Simulation summary

Task: estimate the TASK on r2SCAN+rVV10 geometries result for 2H-MoS2 (P63/mmc) with C on 2.08% of the S sites (7.7×10²⁰ cm⁻³) (bulk layered crystal, periodic array of neutral dopants, at the undoped r2SCAN+rVV10 lattice, no spin-orbit coupling) (remark: not checked against measurements).
Answer: change in CBM energy due to doping, with the host atom cores as reference 0.062 eV, conduction-band-edge spectral weight after doping 90 % and C contribution to the conduction band minimum 0.3 %

Task: estimate the r²SCAN result for GaN (space group P63mc) doped with 2.7×10²¹ cm⁻³ As (6.25% of the N sublattice) (periodic array of neutral dopants, at the undoped r2SCAN lattice, no spin-orbit coupling) (remark: not checked against measurements).
Answer: change in CBM energy due to doping, with the host atom cores as reference 0.040 eV, conduction-band-edge spectral weight after doping 86 % and As contribution to the conduction band minimum 0.9 %

Q: What does LAK on r2SCAN geometries give for Sb-doped ZnSe (F-43m, 6.25% of Se sites substituted, 1.4×10²¹ cm⁻³) (periodic array of neutral dopants, at the undoped r2SCAN lattice, no spin-orbit coupling) (remark: not checked against measurements; its carriers are neither clearly free nor bound)?
A: The change in CBM energy due to doping, with the host atom cores as reference is 0.194 eV, the conduction-band-edge spectral weight after doping is 94 %, the Sb contribution to the conduction band minimum is 2.7 % and the difference in conduction band edge energy between spin channels (minority minus majority) is 0.014 eV.

Task: estimate the TASK on r2SCAN geometries result for SiGe (F-43m) at a substitutional Mn doping level of 3.7×10²⁰ cm⁻³ (Si-site dopant fraction x = 1.56%) (ordered alloy, periodic array of neutral dopants, at the undoped r2SCAN lattice, no spin-orbit coupling) (remark: not checked against measurements; its carriers are neither clearly free nor bound).
Answer: change in CBM energy due to doping, with the host atom cores as reference 0.033 eV, conduction-band-edge spectral weight after doping 97 %, Mn contribution to the conduction band minimum 1.6 % and difference in conduction band edge energy between spin channels (minority minus majority) -0.020 eV

Task: estimate the TASK on r2SCAN geometries result for AlP (F-43m) at a substitutional Si doping level of 3.8×10²⁰ cm⁻³ (P-site dopant fraction x = 1.56%) (periodic array of neutral dopants, at the undoped r2SCAN lattice, site symmetry -43m, no spin-orbit coupling) (remark: not checked against measurements; another form is close in energy, and other methods may prefer it; its carriers are neither clearly free nor bound).
Answer: change in CBM energy due to doping, with the host atom cores as reference 0.013 eV, conduction-band-edge spectral weight after doping 100 %, Si contribution to the conduction band minimum 0.5 % and difference in conduction band edge energy between spin channels (minority minus majority) 0.003 eV

Task: estimate the TASK on r2SCAN geometries result for AlN (space group P63mc) doped with 1.3×10²¹ cm⁻³ As (2.78% of the N sublattice) (periodic array of neutral dopants, at the undoped r2SCAN lattice, no spin-orbit coupling) (remark: not checked against measurements).
Answer: change in CBM energy due to doping, with the host atom cores as reference -0.035 eV, conduction-band-edge spectral weight after doping 90 % and As contribution to the conduction band minimum 0.7 %

Task: estimate the TASK on r2SCAN geometries result for MgZnO2 (Pmc2₁) with 6.25% Ge substitution for Mg (1.3×10²¹ cm⁻³) (ordered alloy, periodic array of neutral dopants, at the undoped r2SCAN lattice, no spin-orbit coupling) (remark: not checked against measurements).
Answer: change in CBM energy due to doping, with the host atom cores as reference 0.332 eV, conduction-band-edge spectral weight after doping 80 % and Ge contribution to the conduction band minimum 7.7 %